* AlN(0001), with NH2 on three in four of the top Al atoms and NH3 on the rest, carrying the product of Mo(CO)6 → Mo(CO)5* + CO, H2 adsorbed, 1.00 nm² cell: transition-state theory on HSE06-D3(BJ)//r2SCAN+rVV10 (remark: not checked against measurements; the polar slab has an unscreened field) log10(k$_{des}$/s⁻¹) for molecular desorption at 150 °C 11.9, log10(k$_{des}$/s⁻¹) for molecular desorption at 250 °C 11.9, log10(k$_{des}$/s⁻¹) for molecular desorption at 350 °C 11.9, log10(k$_{des}$/s⁻¹) for molecular desorption at 450 °C 11.8
* wurtzite AlN(0001) sandwiched between short-circuited N-terminated WN(0001) electrodes, idealized single-domain stack with sharp interfaces, film of 8 cation planes, its in-plane lattice imposed on WN (NiAs prototype): PBEsol on r2SCAN+rVV10 geometries (remark: not checked against measurements; an electrode reconstructed; sensitive to spin) out-of-plane internal field E$_{int}$ in the film (positive if parallel to the polarization) 0.5 MV/cm
* the aqueous cleavage of the Si-N bond of Si(NHSiH3)3-NH2 (a cluster model of silicon nitride) by water (helped by NH3), 3 further explicit waters, etchant at 1 mol/L, associative path: LC-ωPBE-D3(BJ)/SMD//B3LYP-D4 (remark: this method missed its lab check; the change with temperature is unreliable; ωB97M-V's Si-N barriers are far below those from measured etch rates) log10 of the pseudo-first-order Eyring rate constant per bond in s⁻¹ at 80 °C and 1 mol/L etchant 1.7
* gaseous MgF, name: magnesium monofluoride: ωB97X-D3(BJ) Hirshfeld charge on Mg 0.46 e, Hirshfeld charge on F -0.46 e, net Hirshfeld spin population at the Mg site 0.96, net Hirshfeld spin population at the F site 0.04
* alpha-ThSi2-type lanthanum disilicide, (110) surface orientation, [1$\bar{1}$0] transport direction, no grain boundaries, purely diffuse surface scattering: r2SCAN + a Boltzmann size-effect model (remark: not checked against measurements; its bulk resistivity comes from a calculation that missed its lab check) 295 K resistivity of a square nanowire, 5 nm × 5 nm cross-section 51.5 μΩ-cm, 295 K resistivity of a square nanowire, 10 nm × 10 nm cross-section 36.2 μΩ-cm, 295 K resistivity of a square nanowire, 20 nm × 20 nm cross-section 28.7 μΩ-cm
* diamond-cubic Ge (Fd-3m), O on Ge's site, neutral, O relaxed off the site: r²SCAN distance of the oxygen atom from its nominal lattice position 0.98 Å
* O solute at the Σ11 (113)/[1$\bar{1}$0] symmetrical tilt grain boundary of bcc Mo, most favorable interstitial site, 1 solute per 0.99 nm² of boundary: r²SCAN (remark: this method missed its lab check) segregation energy relative to an interstitial site in bulk Mo (negative = favorable segregation) -2.50 eV
* reaction Sc(acac)2* → Sc(acac)* + acac* on Al/Sc-terminated Al3Sc(111), acac: acetylacetonate: rev-vdW-DF2 (remark: an earlier saddle may be higher) Sc–C distance in the transition state, breaking bond 3.26 Å, transition-state imaginary-mode wavenumber with immobile slab atoms, sign dropped 41 cm^-1, q$_{ads}$(TS), net Bader charge -0.99 e, zero-point vibrational energy correction to the forward reaction barrier 0.01 eV
* the gas-phase reaction [LaF3]2 → 2 LaF3: ωB97M-V//PBE0-D3(BJ) (remark: not checked against measurements) dissociation enthalpy (T = 298 K) 216.6 kJ mol⁻¹, reaction Gibbs free energy at 298 K and 1 bar 165 kJ mol⁻¹, reaction Gibbs free energy at 500 K and 1 bar 127 kJ mol⁻¹, reaction Gibbs free energy at 700 K and 1 bar 90 kJ mol⁻¹
* 4H-silicon carbide, P–P defect pair ($\mathrm{P_{C}}$–$\mathrm{P_{Si}}$), 4H polytype, charge 0, on the C site with 4 Si at 1.88 to 1.90 Å and the Si site with 4 C at 1.88 to 1.89 Å, atom: P with 3 Si at 2.14 to 2.15 Å and 1 P at 2.40 Å, part of the defect: HSE06 ΔSCF on r2SCAN geometries (remark: such values missed their lab check, which had only other elements) P 2p core-level binding energy shift relative to substitutional P on the Si site in charge state +1 -4.18 eV
* W(110) clean surface, reaction aniline → NHPh* + H* (dissociative adsorption), in-plane supercell area 1.13 nm²: RPBE//r2SCAN+rVV10 (remark: not checked against measurements) energy of adsorption before reaction, with negative values for bound states -1.34 eV, reaction energy relative to the separated reactants -1.46 eV, E(product, best site found) − E(separated reactants) -1.76 eV
* amorphous Ga-Zn oxide (Ga:Zn = 1:2), O atom (of a hydroxyl; neighbours Zn at 1.93 Å (which has 4 O), Zn at 2.00 Å (4 O); H at 0.973 Å; 0.97 Å from the defect) at interstitial H (charge -1; as a hydroxyl; nearest metals Zn at 2.5 Å, Zn at 2.7 Å, Zn at 2.8 Å, Ga at 2.9 Å and Ga at 3.0 Å): HSE06 on r2SCAN geometries (remark: such values missed their lab check; a learned potential made the glass; it may ionize in a larger cell; metals trap two of the electrons, and in HSE06 such forms are almost never as stable as charge +1; the sign means little, as η is near 1) NQCC C_Q for ¹⁷O 6.72 MHz, electric-field-gradient (EFG) asymmetry η 0.96
* SiFClBr → SiFBr + Cl (gas phase): r2SCAN-D4//ωB97X-D3(BJ) (remark: not checked against measurements) bond dissociation energy at 0 K 3.09 eV
* the reactant complex of the gas-phase reaction Mo(N(CH3)2)4 + SiH3OH → Mo(N(CH3)2)3(OSiH3) + HN(CH3)2, singlet; second reactant: a molecular model of a lone silanol, in its smallest model; surface modeled: silica: PBE0-D3(BJ)//ωB97X-D3(BJ) (remark: not checked against measurements) enthalpy minus the summed enthalpies of the isolated reactants, all at 298 K -16.0 kJ mol⁻¹
* decomposition of surface-bound CH$_{2}$C(CH)CH$_{2}$O to surface-bound CH$_{2}$C(C)CH$_{2}$O and hydrogen adatom on Ru(10$\bar{1}$5): optB88-vdW//rev-vdW-DF2 (remark: not checked against measurements) reaction energy E$_{rxn}$, non-interacting separate adsorbates -0.73 eV
* β-Si3N4 (P63/m), N on Si's site, charge -2, spin 1/2, about C1 symmetry, nucleus: Si with 4 N at 1.72 to 1.78 Å, 2.6 Å from the atom with the most spin: r2SCAN on HSE06 geometries (remark: the isotropic part lacks core polarization) ²⁹Si Fermi contact term 4.72 MHz, ²⁹Si dipolar hyperfine coupling T (A∥ = a$_{iso}$ + 2T) -0.84 MHz
* reaction Mo(PF3)6* → Mo(PF3)5* + PF3* on Si-terminated tetragonal MoSi2(112) precovered with 15.7 Si per nm², slab cell with a surface area of 1.65 nm²: rev-vdW-DF2 (remark: the surface itself rearranges; the layer rearranges into a lower form than its reference; the search may have missed a lower arrangement of the layer; the layer is metastable) Mo–P distance in the transition state, breaking bond 3.40 Å, transition-state imaginary-mode wavenumber with immobile slab atoms, sign dropped 49 cm^-1, q$_{ads}$(TS), net Bader charge -0.34 e, zero-point vibrational energy correction to the forward reaction barrier -0.05 eV
* wurtzite ZnO (P63mc), vacancy of O next to a vacancy of O, net spin 0 μB at charge +2 and 1 μB at charge +1: r²SCAN (remark: one charge is never the lowest (negative U); such values missed their lab check) structural relaxation energy of the q = +2 state from the atomic positions of the q = +1 state 1.08 eV, Huang–Rhys factor in charge state +2, starting from the geometry of charge state +1 69, effective phonon frequency ħΩ for charge state +2 in the +2/+1 configuration coordinate diagram 13 meV, effective phonon frequency ħΩ for charge state +1 in the +2/+1 configuration coordinate diagram 13 meV
* Ruddlesden–Popper (RP) compound Sr$_{4}$Ti$_{3}$O$_{10}$, (001) film at -3% biaxial strain, space group Cmce: r2SCAN+rVV10 (remark: not checked against measurements; the Ruddlesden-Popper cell can't hold tilts that may lower it) Ti effective coordination number 5.9, maximum Ti displacement from the ideal position 0.03 Å, maximum O displacement from the ideal position 0.29 Å
* •Ge≡Ge3 defect near the SiO$_{2}$/Ge(001) interface, 0.7 Å into the Ge from interface 1, total charge 0, reaction: Ge• + H2O → Ge-OH + H: r²SCAN (remark: one path at one site in one model; a route with other bond changes is lower; the released atom ends up bonded, not free; an end point may not be fully relaxed; more than one step, with one saddle converged; not checked against measurements) saddle-point energy relative to the neutral dangling bond and H$_{2}$O at infinite separation 1.70 eV
* bare Ir(111), C atom (bonded to 3 H and N; one of 6 alike) of intact adsorbed SiH(NMe2)3, coverage 0.98 per nm²: RPBE ΔSCF on r2SCAN+rVV10 geometries (remark: not checked against measurements; at best metastable, as a reacted form is lower) C 1s core-level shift (CLS) referenced to C with 3 H and one N as bonded neighbors in the free SiH(NMe2)3 molecule, corrected by adding the work function of the adsorbate-free surface -0.42 eV
* SiON wet-etch step in which F⁻ cleaves the Si-O bond of the model cluster Si(NH$_{2}$)(OH)$_{2}$-OSiH$_{3}$ in water, 3 extra explicit H2O, [etchant] = 1 M, associative pathway: ωB97M-V/SMD//B3LYP-D4 (remark: this method missed its lab check; the change with temperature is unreliable) Gibbs energy of activation at 80 °C taken as the largest increase from the reactants or any preceding minimum 73.3 kJ mol⁻¹, log10 of the pseudo-first-order Eyring rate constant per bond in s⁻¹ at 80 °C and 1 mol/L etchant 2.0
* α-cristobalite SiO2(101) with 4.9 Si-H per nm², etch step (*O)3SiH + HCl(g) → (*O)3SiCl + H2(g) (HCl replacing H), A$_{cell}$ = 1.63 nm²: HSE06-D3(BJ)//r2SCAN+rVV10 lowest unoccupied energy level of the slab relative to vacuum after the reaction step and removal of any gaseous product -0.61 eV
* gas-phase dissociation Si(CH2tBu)F3⁻ → SiF3⁻ + CH2tBu: ωB97M-V//ωB97X-D3(BJ) (remark: not checked against measurements; the ion is at best metastable; a dipole-bound anion wouldn't show in this basis) dissociation energy (T = 0 K) 0.90 eV